DFT results

lithium tetrachloroiodate [C2/c]; HSE; theoretical E_g^dir 3.20 eV
BAsO3 [R3c]; HSE; theoretical E_g^dir 5.45 eV
CsPbBi [Imm2]; HSE; theoretical E_g^dir 0.72 eV
Cs2TeSeS [Cc]; HSE; theoretical E_g^dir 1.83 eV
HoAsS4 [I41/acd]; r2SCAN+rVV10 (remark: 4f levels left out); theoretical E_g^dir 2.02 eV
InSnF3 [Cm]; HSE; theoretical E_g^dir 3.95 eV
CaInCl4 [C2/m]; HSE; theoretical E_g^dir 2.58 eV
LiCa3SbO6 [R-3c]; r²SCAN; theoretical E_g^dir 4.79 eV